{"compound": "Hf4RhZn", "space_group": "No. 123", "system": "+1% (001) biaxial strain", "method": "r2SCAN meta-GGA", "lowest Γ-point phonon frequency excluding acoustic modes (imaginary reported as negative) [1/cm]": 60.83}
{"compound": "La4AlPt3Ge4", "space_group": "C2", "method": "BEEF-vdW", "formation energy per atom [eV atom⁻¹]": -0.97}
{"compound": "TaVIr2O8", "space_group": "No. 71", "method": "r2SCAN meta-GGA", "remark": "without LO-TO splitting", "highest Γ-point phonon frequency [1/cm]": 827}
{"compound": "Y2GeO5", "space_group": "Cmc21", "system": "-1% biaxial strain in the (001) plane", "method": "SevenNet-l3i5 (machine-learned potential)", "E(ε) − E(0) [meV/atom]": 1.899, "mean in-plane stress (negative in compression) [GPa]": -2.201}
{"compound": "Cu3Ge", "space_group": "No. 139", "method": "r2SCAN meta-GGA", "mean atomic volume [Å³ per atom]": 12.4}
{"compound": "Sc3Ru2Ni", "space_group": "No. 65", "method": "PET-OMat-S (machine-learned potential)", "lowest Γ-point phonon frequency excluding acoustic modes (imaginary reported as negative) [1/cm]": 115.7}
{"compound": "HgZnTe2", "space_group": "I-42d", "system": "at 4.5 GPa", "method": "DFT (PBEsol)", "lowest Γ-point phonon frequency excluding acoustic modes (imaginary reported as negative) [1/cm]": 15.42}
{"compound": "FeCo2AlC", "space_group": "No. 123", "system": "(100) plane strained biaxially by +2%, remaining dimensions unchanged", "method": "r2SCAN meta-GGA", "remark": "without LO-TO splitting", "highest Γ-point phonon frequency [1/cm]": 659}
{"compound": "TaNb3Mo3Al", "space_group": "R3", "method": "r2SCAN meta-GGA", "unit-cell edge length a [Å]": 7.241, "lattice parameter c [Å]": 8.869, "crystallographic density Dx [g cm⁻³]": 9.579, "avg. NN distance rNN [Å]": 2.627}
{"compound": "PbTa2O6", "space_group": "No. 123", "system": "[001] axis strained uniaxially by +0.75%", "method": "r2SCAN meta-GGA", "mean atomic volume [Å³ per atom]": 13.9}
{"compound": "ScGaAl2N4", "space_group": "No. 65", "method": "TM", "mean atomic volume [Å³ per atom]": 9.4}
{"compound": "Zr2TiRh", "space_group": "No. 123", "method": "LAK", "D(E) averaged from about 0.2 eV below to about 0.2 eV above EF [states/eV per atom]": 1.179, "Fermi-surface average of vF [10⁵ m/s]": 2.781}